First-principles data

| compound | symmetry | case | theory | remark | result |
|---|---|---|---|---|---|
| In at the [-111] Σ13 (431) symmetric tilt grain boundary in fcc Cu | - | Cu-site substitution at the loosest site, GB area per solute 0.98 nm² | r²SCAN | this method missed its lab check | E_seg vs. substitutional solute in bulk Cu (E_seg < 0: segregation favored) -0.92 eV |
| Mo atom inserted into amorphous La2Si2O7 | - | q = +2, E_F = E_g/2 above the VBM, average of the lowest-energy sites of all cells | HSE06 on r2SCAN geometries | not checked against measurements; a learned potential made the glass | insertion energy relative to an isolated Mo atom -4.01 eV |
| AlSb | F-43m | interstitial Ar, with the pure elements as reservoirs | r2SCAN+rVV10 with HSE06 band edges | a lower state may be missing; not checked against measurements | defect formation energy at mid-gap 3.04 eV; preferred defect charge q with the electron chemical potential at mid-gap 0.00 e |
| cubic Y2O3 | Ia-3 | Y-site Fe, charge +1, spin 2, on the Y site with 6 O at a mean 2.28 Å, about Ci symmetry, nucleus: Y with 6 O at 2.23 to 2.33 Å, 4.01 Å from the atom with the most spin, mean of 2 alike | r2SCAN on HSE06 geometries | - | spin-up minus spin-down electron count in the atom's Voronoi cell 0.003 electrons |
| the reaction HI* → H* + I* on Si-terminated TaSi2(10-12) precovered with 6.5 I per nm² | - | 1.53 nm² cell | rev-vdW-DF2 | this method missed its lab check on clean surfaces' barriers; the surface itself rearranges; the barrier may be too high, as the path starts above the reactants' lowest state; the layer rearranges into a higher form than its reference, and a lower one may exist; the search may have missed a lower arrangement of the layer | reverse activation energy relative to the separately adsorbed products 1.05 eV |
| InGaZnO4 in a low-density amorphous state at 4.75 g/cm³ | - | In atom (bonded to 4 O and 1 H; to 5 O without the defect; 2.26 Å from the defect) at an O vacancy holding one H (charge +1; as H on metal; the missing O was bonded to 2 In and 1 Ga; nearest metals Ga at 1.7 Å, In at 2.2 Å, In at 2.3 Å, Ga at 3.0 Å and Zn at 3.1 Å) | LAK on r2SCAN geometries | such values missed their lab check, which had only other elements; a learned potential made the glass | C_Q(¹¹⁵In) 295 MHz |
| orthorhombic Hf0.5Zr0.5O2(100) on amorphous SiO2 | - | Hf atom (bonded to 6 O at 2.02 to 2.34 Å; 2.1 Å from the defect's centre; 6.3 Å into the orthorhombic Hf0.5Zr0.5O2 from the interface) at an O vacancy (charge -2; 5.9 Å into the orthorhombic Hf0.5Zr0.5O2 from the interface) in a stack | HSE | one small model of the interface; the alloy is an ordered stand-in | net charge on Hf from ground-state IAO population analysis 1.27 e |
| CH3N* on Al-terminated NiAl(100) | - | - | optB88-vdW//rev-vdW-DF2 | the same calculation in rev-vdW-DF2 missed its lab check | E_form (ref. CH4(g), NH3(g), H2(g)) -0.21 eV |